Calculated properties

MoZnF₆ [#148], (112̄0) surface, 13.0 Å thick layer / r2SCAN / mean distance to the nearest neighbour 1.932 Å / distance between the film's outermost nuclei 12.37 Å / shortest distance between two atoms 1.862 Å
Zr6PdSe2, (10-10) film, about 13 Å thick (on the ordered crystal's own axes), with Ti for the outermost Zr / PBEsol / mean distance to the nearest neighbour 2.713 Å / height between the outermost atoms 10.76 Å / distance from a replaced site to the nearest atom of the rest of the film 2.698 Å
IrLaGe, (001) slab, film thickness ~10 Å, plane indexed on the ordered lattice, Sc replacing the outermost La atoms / PBEsol / mean distance to the nearest neighbour 2.510 Å / height between the outermost atoms 8.258 Å / distance from a replaced site to the nearest atom of the rest of the film 2.626 Å
W₃V₃N₄ [#99], (110) surface, 6.1 Å thick layer / r2SCAN / mean distance to the nearest neighbour 2.012 Å / distance between the film's outermost nuclei 5.446 Å / shortest distance between two atoms 1.872 Å
CuNi₄Se₈ [#216], (001) surface, 9.9 Å thick layer / r2SCAN / mean distance to the nearest neighbour 2.351 Å / distance between the film's outermost nuclei 7.733 Å / shortest distance between two atoms 2.323 Å
ScBN2 [C2/m], (001) surface, 14.6 Å film / r2SCAN / mean distance to the nearest neighbour 1.650 Å / distance between the film's outermost nuclei 12.72 Å / shortest distance between two atoms 1.412 Å
Rb2PdP2 [Cmcm], (100) surface, 9.7 Å film / r2SCAN / mean distance to the nearest neighbour 2.689 Å / distance between the film's outermost nuclei 8.949 Å / shortest distance between two atoms 2.169 Å
In2AlAs3 [C2], (100) surface, 6.3 Å film / HSE06 / mean distance to the nearest neighbour 2.508 Å / distance between the film's outermost nuclei 4.767 Å / shortest distance between two atoms 2.442 Å
Au₃Hf₂ [#129], (100) surface, 8.8 Å thick layer / r2SCAN / mean distance to the nearest neighbour 2.775 Å / distance between the film's outermost nuclei 7.023 Å / shortest distance between two atoms 2.701 Å
SnCe [#194], (101̄0) surface, 7.5 Å thick layer / r2SCAN / mean distance to the nearest neighbour 3.098 Å / distance between the film's outermost nuclei 5.632 Å / shortest distance between two atoms 3.091 Å
Ni₂Pt₄CoFe [#139], (100) surface, 5.7 Å thick layer / PBEsol / mean distance to the nearest neighbour 2.579 Å / distance between the film's outermost nuclei 3.719 Å / shortest distance between two atoms 2.559 Å
AuFeSb₄ [#10], (110) surface, 9.4 Å thick layer / r2SCAN / mean distance to the nearest neighbour 2.492 Å / distance between the film's outermost nuclei 7.183 Å / shortest distance between two atoms 2.394 Å